formula  symmetry  experiment  method  bulk modulus [GPa]
Al3Y5Ca  Pnma  -  r²SCAN  52
Th3GaIn2CsTe3  C2/m  -  r2SCAN+rVV10  37
InBiTe2  R-3m  -  r2SCAN+rVV10  37
NaSbO4H2  C2/c  -  r2SCAN+rVV10  56
germanium (Ge)  Cmcm  Ge (phase not stated): bulk modulus = 75.4 GPa (273 K, cubic, from single-crystal elastic constants)  r2SCAN+rVV10  64
D022 Ni3Ta  -  -  r²SCAN  244
Hf3AsN3  C2/m  -  r²SCAN  163
V2F9  P21/c  -  r2SCAN+rVV10  20
Fe3YSi2  P6/mmm  -  r²SCAN  138
B5As3S3  Cc  -  r2SCAN+rVV10  114
AlZn  R-3m  -  r²SCAN  90
NbLiSeS  Pnma  -  r2SCAN+rVV10  82